Computed values

compound, case, theory, remark, "segregation energy at the most favourable site relative to the corresponding bulk MoSi2 site, negative if bound [eV]"
Mn substituting for Mo at the (112)[1-10] symmetric tilt grain boundary in C11b MoSi2, 1.22 solute atoms per nm², PBEsol, not checked against measurements, -0.22